First-principles data

r2SCAN run on cubic Cu1 Ga1 Ni1 Pd1 in #216 finished: optical reflectivity R at 450 nm = 51 %, optical reflectivity R at 550 nm = 57 %, optical reflectivity R at 633 nm = 55 %, optical reflectivity R at 650 nm = 55 %
r2SCAN run on LaScIn2 in Fm-3m finished: optical reflectivity R at 450 nm = 62 %, optical reflectivity R at 550 nm = 54 %, optical reflectivity R at 633 nm = 59 %, optical reflectivity R at 650 nm = 60 %
r2SCAN run on monoclinic Ca1 S4 Sr2 Y1 in #10 finished: optical reflectivity R at 450 nm = 10 %, optical reflectivity R at 550 nm = 6 %, optical reflectivity R at 633 nm = 3 %, optical reflectivity R at 650 nm = 2 %
r2SCAN run on tetragonal Rh5 W1 Zn4 in #123 finished: optical reflectivity R at 450 nm = 52 %, optical reflectivity R at 550 nm = 54 %, optical reflectivity R at 633 nm = 58 %, optical reflectivity R at 650 nm = 59 %
r2SCAN run on hexagonal Ag1 Pb3 Zr5 in #193 finished: optical reflectivity R at 450 nm = 43 %, optical reflectivity R at 550 nm = 48 %, optical reflectivity R at 633 nm = 50 %, optical reflectivity R at 650 nm = 50 %
r2SCAN run on Ti6Ga2C in Fm-3m finished: optical reflectivity R at 450 nm = 56 %, optical reflectivity R at 550 nm = 48 %, optical reflectivity R at 633 nm = 52 %, optical reflectivity R at 650 nm = 53 %
r2SCAN run on monoclinic Au4 In1 Sb1 in #8 finished: optical reflectivity R at 450 nm = 69 %, optical reflectivity R at 550 nm = 67 %, optical reflectivity R at 633 nm = 70 %, optical reflectivity R at 650 nm = 70 %
r2SCAN run on Sc3SnN in Cmmm finished: optical reflectivity R at 450 nm = 38 %, optical reflectivity R at 550 nm = 45 %, optical reflectivity R at 633 nm = 44 %, optical reflectivity R at 650 nm = 43 %